Computed values

formula & space group & system & functional & remark & highest-frequency Γ mode without LO–TO splitting [cm^-1] \\
\hline
RbHS & Cmc21 & at 3 GPa & r2SCAN & without LO-TO splitting & 2410 \\
orthorhombic Ga3AlPAs3 & Amm2 & - & PBEsol & without LO-TO splitting & 374 \\